crystal; symmetry; system; theory; result
Mg3ZnSe4; R-3m; +6.75% shear strain between [0001] and [1-100]; PBEsol; "⟨dNN⟩ 2.645 angstrom; d_min(Zn–first shell) 2.598 angstrom; distance from Zn to its farthest first-shell neighbor 2.800 angstrom"
InGa2SbBi2; P3m1; (0001)-plane biaxial strain: +1.5%, cell clamped out of plane; r²SCAN; "⟨dNN⟩ 2.755 angstrom; d_min(Bi–first shell) 2.766 angstrom; distance from Bi to its farthest first-shell neighbor 2.938 angstrom"
Co2NiSi6; I4/mmm; (001)-plane biaxial strain: +2%, cell clamped out of plane; PBEsol; "⟨dNN⟩ 2.324 angstrom; d_min(Ni–first shell) 2.356 angstrom; distance from Ni to its farthest first-shell neighbor 2.356 angstrom"
Sr2AlTaSe6; C2/m; at the lattice parameters of Sr2AlTaS6; PBEsol; "⟨dNN⟩ 2.478 angstrom; average of the 2 shortest interatomic distances from the Se site 2.424 angstrom"
ZrSiO4; F-43m; at the lattice parameters of GeSiO4; PBEsol; "⟨dNN⟩ 1.570 angstrom; average of the 4 shortest interatomic distances from the Zr site 1.806 angstrom"
Li6CdO4; P4_2/nmc; at the lattice parameters of Li6ZnO4; PBE; "⟨dNN⟩ 1.900 angstrom; average of the 4 shortest interatomic distances from the Cd site 2.155 angstrom"
VSnS3Se; P3m1; +3.6% shear deformation between [11-20] and [1-100]; PBE+D3(BJ); "⟨dNN⟩ 2.473 angstrom; d_min(Se–first shell) 2.527 angstrom; distance from Se to its farthest first-shell neighbor 2.572 angstrom"
TiWRu3Ni3; Pmm2; +4.5% biaxial strain in the (100) plane, other dimensions held; PBE; "⟨dNN⟩ 2.667 angstrom; d_min(Ti–first shell) 2.696 angstrom; distance from Ti to its farthest first-shell neighbor 2.841 angstrom"
Si2CGe; Cm; +1.2% shear deformation between [010] and [001]; PBEsol; "⟨dNN⟩ 2.026 angstrom; d_min(C–first shell) 1.904 angstrom; distance from C to its farthest first-shell neighbor 1.996 angstrom"
ordered GeTe0.75S0.25; -; two-dimensional (2D) nanosheet, +1.6% equibiaxial in-plane strain; PBE; "⟨dNN⟩ 2.581 angstrom; thickness d from the bottommost to the topmost atom 3.022 angstrom; d_min(Ge–first shell) 2.404 angstrom; distance from Ge to its farthest first-shell neighbor 3.250 angstrom"
ordered Si0.5Sn0.5; Imm2; under uniaxial strain of +2% in the [100] direction, other dimensions fixed; PBEsol; "⟨dNN⟩ 2.578 angstrom; d_min(Si–first shell) 2.475 angstrom; distance from Si to its farthest first-shell neighbor 2.618 angstrom"
ordered Cd0.2Zn0.8S; R3m; +1.5% shear deformation between [0001] and [1-100]; PBEsol; "⟨dNN⟩ 2.336 angstrom; d_min(Cd–first shell) 2.467 angstrom; distance from Cd to its farthest first-shell neighbor 2.506 angstrom"
HfCo6Ge6; P6/mmm; +2% uniaxial strain along [11-20], other dimensions held; PBEsol; "⟨dNN⟩ 2.428 angstrom; d_min(Ge–first shell) 2.394 angstrom; distance from Ge to its farthest first-shell neighbor 2.632 angstrom"
TiMoN2; P-6; +4.5% biaxial strain in the (0001) plane, other dimensions held; PBEsol; "⟨dNN⟩ 2.062 angstrom; d_min(N–first shell) 2.017 angstrom; distance from N to its farthest first-shell neighbor 2.159 angstrom"
HfGeSi2O8; Immm; at the lattice parameters of HfSnSi2O8; r²SCAN; "⟨dNN⟩ 1.869 angstrom; average of the 6 shortest interatomic distances from the Ge site 1.962 angstrom"
AgLiBi2O6; R3; at the lattice parameters of NaLiBi2O6; PBEsol; "⟨dNN⟩ 2.103 angstrom; average of the 6 shortest interatomic distances from the Ag site 2.453 angstrom"
Ti2Si3C5; P3m1; under uniaxial strain of +2.4% in the [1-100] direction, other dimensions fixed; PBE; "⟨dNN⟩ 1.941 angstrom; d_min(C–first shell) 1.874 angstrom; distance from C to its farthest first-shell neighbor 2.109 angstrom"
NbSnSSe3; -; sheet; PBE; "⟨dNN⟩ 2.556 angstrom; thickness d from the bottommost to the topmost atom 3.203 angstrom; unit cell dimension a 3.694 angstrom; cell parameter along the b axis 6.732 angstrom; average of the 6 shortest interatomic distances from the Nb site 2.608 angstrom"
BiGa3Al2N6; P3m1; at the lattice parameters of InGa3Al2N6; PBE; "⟨dNN⟩ 1.947 angstrom; average of the 4 shortest interatomic distances from the Bi site 2.310 angstrom"
FeO; P4_2/mmc; at the lattice parameters of CuO; PBE; "⟨dNN⟩ 1.960 angstrom; average of the 4 shortest interatomic distances from the Fe site 1.960 angstrom"
Hf5CN4; R-3m; +2% uniaxial strain along [0001], other dimensions held; PBEsol; "⟨dNN⟩ 2.262 angstrom; d_min(C–first shell) 2.267 angstrom; distance from C to its farthest first-shell neighbor 2.267 angstrom"
BaGd; Pm-3m; (001)-plane biaxial strain: +2%, cell clamped out of plane; LDA; "⟨dNN⟩ 3.738 angstrom; d_min(Gd–first shell) 3.738 angstrom; distance from Gd to its farthest first-shell neighbor 3.738 angstrom"
SnGeSiN4; Pm; +3.6% shear deformation between [010] and [001]; PBE; "⟨dNN⟩ 1.817 angstrom; d_min(Si–first shell) 1.716 angstrom; distance from Si to its farthest first-shell neighbor 1.826 angstrom"
Ta3GeO8; I-42m; at the lattice parameters of Zr3GeO8; PBE; "⟨dNN⟩ 1.982 angstrom; average distance from the Ta site to its first coordination shell 2.123 angstrom"